Computed values

With TASK on r2SCAN+rVV10 geometries, we obtain for (001)-oriented polar orthorhombic Hf0.5Zr0.5O2 (space group Pca2_1) between short-circuited (110)-oriented tungsten electrodes (t = 8 cation layers, ordered alloy, bcc W strained to film, monodomain, abrupt interfaces, P = 0 for cubic fluorite, +1/2 N per outermost cation at top interface, P up (toward top)) (remark: not checked against measurements) a shift of the top interface's electron barrier from the stoichiometric interface's of -0.06 eV.